Task: estimate the rev-vdW-DF2 result for the band of the torsion of OH bonded to Si (2 modes per cell) at the reacting site after the step O-SiH2I* + H2O → O-SiH2(OH)* + HI (earlier: SiH2I2 binds at O-H and loses I as HI) on Q³ α-cristobalite SiO$_{2}$(101) surface (4.9 SiOH nm⁻²) (simulation cell of 1.6 nm²) (remark: not checked against measurements; the product may have lower forms; less sure, as it couples to atoms that were held).
Answer: I$_{IR}$ per cell (E ⊥ surface) 44 km/mol

Task: estimate the GGA-PBEsol result for the band of the antisymmetric C-H stretch of CH3 bonded to N (the lower in wavenumber of 2 such; 2 modes per cell) at the reacting site after the step SiMe3(NMe2) → SiMe3* + NMe2* on bare buckled-dimer Si(100)-p(2×2) surface (simulation cell of 1.2 nm²) (remark: not checked against measurements; the product may have lower forms).
Answer: I$_{IR}$ per cell (E ⊥ surface) 20 km/mol